ordered Ga₀.₂₅Al₀.₇₅P (P1), neutral missing P atom (v(P)) (site 2 of 4), 32-atom cell by DFT-PBEsol (remark: doubtful: it relaxed to a cell whose proportions differ from the given one's by over 8%) -> net spin moment of the cell 0.908 μB, largest spin moment on one atom 0.113 μB
ordered In₀.₅Ga₀.₅As₀.₅P₀.₅ (Pmm2), neutral Ga on the As site (Ga(As)) (next to 4 Ga), 24-atom cell by DFT-r2SCAN (remark: doubtful) -> net spin moment of the cell 0.469 μB, largest spin moment on one atom 0.059 μB